DFT results

## hexagonal Fe₃Sn
phonons alone in PBEsol, with the spins held in order, at 300 K results
phonon-limited electrical resistivity at 300 K: 21.09 μΩ·cm
electron mean free path due to electron-phonon scattering at 300 K: 7.6 nm

## ThFe₂ (Fd3̄m, No. 227)
phonons alone in PBEsol, with the spins held in order, at 300 K results
phonon-limited electrical resistivity at 300 K: 54.19 μΩ·cm
electron mean free path due to electron-phonon scattering at 300 K: 3.9 nm

## Fe4Al (R-3m)
phonons alone in PBEsol, with the spins held in order, at 300 K results
phonon-limited electrical resistivity at 300 K: 20.63 μΩ·cm
electron mean free path due to electron-phonon scattering at 300 K: 9.2 nm